Simulation summary

Calculations on Cs₂MnV₂O₆Br₂ in Cmm2 with HSE06 yield a calculated band gap E_g of 3.16 eV.

Calculations on Ca₈P₅H in I4̄ with HSE06 yield a calculated minimum direct band gap of 2.46 eV and a calculated E_g^SOC of 2.16 eV.

With r²SCAN+U shifted to the HSE06 gap, we obtain for AgNiIrF6 in P-31c a real part of the refractive index at 589 nm with the electric field perpendicular to c of 1.68 and a refractive index along the c axis at 589 nm of 1.65.

Calculations on LiGaS2 in Pna21 with r2SCAN yield a stiffness matrix element C11 of 84.2 GPa, a stiffness matrix element C12 of 37.2 GPa, a stiffness matrix element C13 of 25.0 GPa, a stiffness matrix element C22 of 70.2 GPa, a stiffness matrix element C23 of 27.7 GPa and a stiffness matrix element C33 of 92.2 GPa.